We ran r2SCAN on cubic palladium (Fm-3m, #225) ((111)[1-10] shear loading, all other σ$_{ij}$ = 0) (remark: a lower, probably false magnetic state was set aside) and found that its distance between the Pd-Pd neighbours that the load stretches most (at 21% shear strain) is 3.073 Å.